Crystal  Space group  Theory  Result
K2AsTe3  P2_1/c  r2SCAN+rVV10  modulus of rigidity (G) 7 GPa; Young's modulus E 17 GPa
Cs2NaNbSe4  Fddd  r2SCAN+rVV10 with independent particles and HSE06's gap, where absorption reaches 1 per μm  photon energy at which the absorption coefficient reaches 1 μm⁻¹ 3.02 eV